chalcopyrite silver aluminum selenide, temperature: 300 / HSE06 hybrid DFT / HSE06 BTE lattice thermal conductivity κL in the best-conducting direction at 300 K 1.20 W/m·K / average lattice thermal conductivity without isotope scattering at 300 K from the Boltzmann transport equation using HSE06 1.14 W/m·K / relative weight of the four-phonon channel in the scattering of phonons that carry heat, from HSE06-based Boltzmann transport at 300 K 27.4 % / Λ50 at 300 K (phonon BTE, HSE06) 29.2 nm / κ_lat (a axis, 300 K, HSE06 BTE) 1.20 W/m·K / κph,b (300 K, HSE06 BTE) 1.20 W/m·K
monoclinic Sr2Ti3O8 (space group C2/m) / HSE06 hybrid DFT / static εr 86
trigonal Sc2CoCuSn2 (space group P3m1) / r2SCAN+rVV10 / largest local moment 1.50 μB / magnetization 0.00 T / spin polarization ratio at the Fermi energy (absolute value) 0.00 % / E(lowest non-FM order) − E(FM) -74 meV per magnetic atom
Zn2TiO4 (space group P4322) / at 0 K, r2SCAN / largest linear electro-optic coefficient at constant strain 0.29 pm/V / maximum clamped n³r/ε (ε along the applied field) 0.16 pm/V / n³r^S in the optimum orientation 3.1 pm/V